Computed values

Task: estimate the DFT (PBEsol) result for a (100)-oriented surface of Al4GaAs3Sb2 (I-4m2) (8.3 Å film).
Answer: E_vac − E_VBM 4.93 eV

Task: estimate the r²SCAN+SOC result for a neutral native Hg interstitial in HgCd6MgTe8 (P1) (32-atom cell, from the pure elements) (remark: doubtful: it includes the strain energy of another functional's geometry).
Answer: formation energy 1.29 eV

Task: estimate the DFT (PBEsol) result for a (11-20)-oriented surface of KHBr2 (P63/mmc) (5.1 Å film).
Answer: surface energy per unit area 0.09 J m-2

Q: What does SOGGA give for Ir on the Co site in cubic Laves phase Co2Ti (1 in 16)?
A: The density of states within about 0.4 eV of the Fermi energy is 1.385 states/eV per atom.

Q: What does r2SCAN meta-GGA give for a two-dimensional (2D) nanosheet of La2SeSTe4 (Amm2) (2 layers) (remark: doubtful: the differences between the cells may be largely numerical noise or rounding)?
A: The electron work function is 4.96 eV.

Task: estimate the r2SCAN meta-GGA result for Ca on the Sr site in strontium tungstate (C2/c) (1 in 4).
Answer: lattice parameter a 7.636 Å, cell length b 11.79 Å, lattice parameter c 5.400 Å, ⟨d_NN⟩ (dopant site, 8-fold coordination) 2.519 Å and volume change per atom -2.815 %

Task: estimate the DFT (PBEsol) result for MgAg4Al2 (R-3m) (remark: without LO-TO splitting).
Answer: top zone-centre optical mode 286 1/cm

Task: estimate the r²SCAN+rVV10 result for the (100) surface of Rb2CrCl4 (I4/mmm) (7.4 Å film).
Answer: EA 3.50 eV

Task: estimate the r2SCAN meta-GGA result for W on the Ta site in L21 AlCo2Ta (1 in 8).
Answer: density of states within about 0.4 eV of the Fermi energy 0.188 states/eV per atom, spin polarization near E_F 97.86 %, total spin magnetic moment of the cell 17 Bohr magnetons and largest on-site spin moment 1.226 Bohr magnetons

Q: What does HSE06 hybrid DFT give for a two-dimensional (2D) nanosheet of NiMn2O8 (P-3) (1 layer)?
A: The largest on-site spin moment is 1.634 Bohr magnetons.

Task: estimate the r²SCAN+SOC result for Cu10ZrSc (Pmmm).
Answer: density of states within about 0.4 eV of the Fermi energy 0.618 states/eV per atom

Task: estimate the DFT (PBEsol) result for a (010)-oriented surface of Al2GaPdRh2Hf3 (Amm2) (18.6 Å film).
Answer: density of states within about 0.2 eV of the Fermi energy 0.643 states/eV per atom